Al2GaInNSb3 (space group Amm2, No. 38) was studied in HSE06, where its atomic volume equals 27.4 Å³/atom.